{"compound": "LuVNO", "space_group": "P4/mmm", "system": "neutral Lu vacancy, 32-atom cell", "method": "r2SCAN", "net spin magnetization integrated over the cell [μ_B]": 3.001, "maximum local spin moment [μ_B]": 2.474}
{"compound": "HgCN₂", "space_group": "No. 14", "system": "gold replacing mercury, 1 in 8", "method": "rev-vdW-DF2", "remark": "doubtful", "net spin magnetization integrated over the cell [μ_B]": 0.363, "maximum local spin moment [μ_B]": 0.079}
{"compound": "Ge", "space_group": "No. 164", "system": "chromium substitutional, 1 in 36", "method": "vdW-DF-cx", "remark": "doubtful: the moment doesn't fit the electron count, so bands are partly filled on this k-mesh", "net spin magnetization integrated over the cell [μ_B]": 2.594, "maximum local spin moment [μ_B]": 3.058}
{"compound": "Sr₂SnO₄", "space_group": "No. 64", "system": "vanadium replacing strontium, 25% V", "method": "WC", "net spin magnetization integrated over the cell [μ_B]": 1, "maximum local spin moment [μ_B]": 0.886}
{"compound": "Li2CoSnS4", "space_group": "Pc", "system": "neutral Sn-on-Li antisite (site 1 of 2), 32-atom cell", "method": "r²SCAN+rVV10", "net spin magnetization integrated over the cell [μ_B]": 11, "maximum local spin moment [μ_B]": 2.415}
{"compound": "Y₆NiSb₂", "space_group": "No. 189", "system": "neutral yttrium vacancy defect (11-fold site), 27-atom cell", "method": "r2SCAN", "remark": "doubtful", "net spin magnetization integrated over the cell [μ_B]": 11.02}
{"compound": "BeZnI₄", "space_group": "No. 5", "system": "tellurium replacing iodine, 1 in 24", "method": "rVV10", "remark": "doubtful: it relaxed to a cell whose proportions differ from the given one's by over 8%", "net spin magnetization integrated over the cell [μ_B]": 1, "maximum local spin moment [μ_B]": 0.338}
{"compound": "Na₃Bi", "space_group": "No. 165", "system": "germanium replacing bismuth, 1 in 6", "method": "SCAN+rVV10", "remark": "doubtful: the moment doesn't fit the electron count, so bands are partly filled on this k-mesh", "net spin magnetization integrated over the cell [μ_B]": 1.111, "maximum local spin moment [μ_B]": 0.260}
{"compound": "ilmenite-type NaMnCl₃", "system": "neutral manganese vacancy defect, 30-atom cell", "method": "r2SCAN", "net spin magnetization integrated over the cell [μ_B]": 23, "maximum local spin moment [μ_B]": 4.582}
{"compound": "Ga₂Al₃BAs₆", "space_group": "No. 8", "system": "neutral aluminum self-interstitial, 72-atom cell", "method": "PBEsol", "net spin magnetization integrated over the cell [μ_B]": 1, "maximum local spin moment [μ_B]": 0.078}
{"compound": "SrMnTeO₆", "space_group": "No. 149", "system": "neutral manganese self-interstitial, 27-atom cell", "method": "PBEsol", "remark": "doubtful: the moment doesn't fit the electron count, so bands are partly filled on this k-mesh", "net spin magnetization integrated over the cell [μ_B]": 14.89, "maximum local spin moment [μ_B]": 3.621}
{"compound": "Ga₃Al₄N₇", "space_group": "No. 166", "system": "zinc replacing aluminum (site 2 of 2), 25% Zn", "method": "LDA", "remark": "doubtful: the moment doesn't fit the electron count, so bands are partly filled on this k-mesh", "net spin magnetization integrated over the cell [μ_B]": 0.517, "maximum local spin moment [μ_B]": 0.207}
{"compound": "Ba₃VO₅", "space_group": "No. 140", "system": "potassium replacing barium (10-fold site), 1 in 12", "method": "r2SCAN", "net spin magnetization integrated over the cell [μ_B]": 3, "maximum local spin moment [μ_B]": 0.716}
{"compound": "B-Nb₂O₅", "space_group": "No. 15", "system": "yttrium replacing niobium, 25% Y", "method": "mBEEF", "net spin magnetization integrated over the cell [μ_B]": 2, "maximum local spin moment [μ_B]": 0.751}
{"compound": "open-framework Si (Si24)", "space_group": "No. 63", "system": "silver substitutional (site 2 of 3), 1 in 36", "method": "LDA", "remark": "doubtful", "net spin magnetization integrated over the cell [μ_B]": 0.001, "maximum local spin moment [μ_B]": 0.000}
{"compound": "chalcopyrite CdSnAs2", "space_group": "I-42d", "system": "Gd substituting for Cd, 1 in 8", "method": "HISS", "remark": "doubtful", "net spin magnetization integrated over the cell [μ_B]": 7.001, "maximum local spin moment [μ_B]": 7.064}
{"compound": "Sc₂MnTiO₆", "space_group": "No. 146", "system": "vanadium replacing titanium, 1 in 4", "method": "PBEsol", "net spin magnetization integrated over the cell [μ_B]": 21, "maximum local spin moment [μ_B]": 4.009}
{"compound": "Ti₂MoCo₆Ni₃", "space_group": "No. 160", "system": "neutral nickel on the cobalt site (next to 6 Co, 1 Mo, 2 Ni and 3 Ti), 36-atom cell", "method": "PBEsol", "remark": "doubtful", "net spin magnetization integrated over the cell [μ_B]": 1.659}
{"compound": "Li₇AuN₂", "space_group": "No. 65", "system": "silicon replacing nitrogen, 1 in 12", "method": "HSE06", "remark": "doubtful", "net spin magnetization integrated over the cell [μ_B]": 0.250, "maximum local spin moment [μ_B]": 0.021}
{"compound": "TiSi₄C₅", "space_group": "No. 82", "system": "neutral titanium vacancy defect, 40-atom cell", "method": "TASK", "net spin magnetization integrated over the cell [μ_B]": 4, "maximum local spin moment [μ_B]": 0.429}
{"compound": "ordered Mg₀.₂Zn₀.₈O", "space_group": "No. 160", "system": "nitrogen replacing oxygen (site 4 of 5), 20% N", "method": "LDA", "remark": "doubtful", "net spin magnetization integrated over the cell [μ_B]": 0.149, "maximum local spin moment [μ_B]": 0.079}
{"compound": "HgNO₃I", "space_group": "No. 62", "system": "neutral copper at an interstitial site, 48-atom cell", "method": "r²SCAN+rVV10", "remark": "doubtful: the cell isn't fully relaxed", "net spin magnetization integrated over the cell [μ_B]": 1, "maximum local spin moment [μ_B]": 0.181}
{"compound": "powellite (CaMoO₄)", "system": "aluminum replacing molybdenum, 25% Al", "method": "PBEsol", "net spin magnetization integrated over the cell [μ_B]": 3, "maximum local spin moment [μ_B]": 0.543}
{"compound": "LiH3O2", "space_group": "C2/m", "system": "neutral H vacancy (site 2 of 2), 48-atom cell", "method": "r²SCAN+D4", "net spin magnetization integrated over the cell [μ_B]": 1, "maximum local spin moment [μ_B]": 0.319}